Simulation summary

Crystal; Case; Functional; Remark; Length of the new Hf-O bond in the product [Å]
hydroxylated m-ZrO2(-111) with 4.5 × 10¹⁴ bridging OH/cm²; reaction O-H* + Hf(MeCp)2Me(OMe) → O-Hf(MeCp)2(OMe)* + CH4 (Hf(MeCp)2Me(OMe) = methoxo(methyl)bis(methylcyclopentadienyl)hafnium), simulation cell cross-section 1.33 nm²; r2SCAN+rVV10; other bonds change too; 1.92
dried amorphous SiO2, with strained, exposed Si and 1.4 free OH per nm²; reaction O-H* + HfCl4 → O-HfCl3* + HCl (first ligand exchange), 1.45 nm² cell; r2SCAN+rVV10; one patch of a glass that a learned potential made; 1.90